Simulation summary

Calculations on rock-salt tin antimonide with r2SCAN yield a density of states N(E) averaged over approximately EF ± 0.2 eV of 0.376 states/eV per atom and a ⟨vF⟩ of 14.67 10⁵ m/s.
With PBEsol, we obtain for InZnPt₆ (P4/mmm) a density of states N(E) averaged over approximately EF ± 0.2 eV of 0.862 states/eV per atom.
With WC, we obtain for CrTi₄N₅ (R3̄m) (P = 6 GPa) a density of states N(E) averaged over approximately EF ± 0.2 eV of 0.428 states/eV per atom, a spin polarization near the Fermi level of -2.05 % and a maximum atom-resolved spin moment of 2.035 μB.
Calculations on CdBa₂HgO₄ (P4/mmm) with RPBE yield a density of states N(E) averaged over approximately EF ± 0.2 eV of 0.100 states/eV per atom.